Simulation summary

AM05 gives Ga₄BP₄Sb [R3m] (at 3 GPa) a density of states within about 0.2 eV of the Fermi energy of 0.118 states/eV per atom.